According to SOGGA, a Cu₄CaP₂(001) slab (space group P4₂/mnm) (7.5 Å film) has an E_vac − EF of 4.30 eV.
At the BEEF-vdW level, the (100) surface of SrZn3 (space group C2/m) (10.6 Å film) shows an E_vac − EF of 3.12 eV.